Computed values

| compound | case | theory | remark | adsorbed-product state energy with respect to the isolated reactants [eV] |
|---|---|---|---|---|
| clean W(110) | reaction HfCp(NMe2)3 → C11H22HfN3* + H* (by C-H scission; HfCp(NMe2)3 = (cyclopentadienyl)tris(dimethylamido)hafnium) at a full inhibitor layer of butanal (bound by butanal → C4H7O* + ½ H2; 4.0 per nm²), less one molecule per cell,, 1.48 nm² cell | optB88-vdW//r2SCAN+rVV10 | not checked against measurements; other bonds change too | -1.85 |
| clean Cu(111) | reaction RuO4 → RuO3* + O* at a full inhibitor layer of HCOOH (bound by HCOOH → CHO2* + ½ H2; 6.7 per nm²), less one molecule per cell,, 1.48 nm² cell | r2SCAN+rVV10 | not checked against measurements; the inhibitors move aside, over an unknown barrier | -2.84 |